According to r2SCAN+D3(BJ)-ATM, the (110) Sc₄Zr₅ surface (I4/mmm, #139) (20.2 Å film) has a theoretical VBM–CBM gap of 0.00 eV.

According to HSE06 hybrid DFT, the (010) surface of Al3BNP3 (Cm) (8.7 Å film) has a theoretical VBM–CBM gap of 1.41 eV.

At the BEEF-vdW level, the (010) TiAl₅ surface (Cmmm, #65) (12.5 Å film) shows a theoretical VBM–CBM gap of 0.00 eV.

According to HSE06 hybrid DFT, AuCuZn₂ (Pmmn, #59) has a theoretical VBM–CBM gap of 0.00 eV.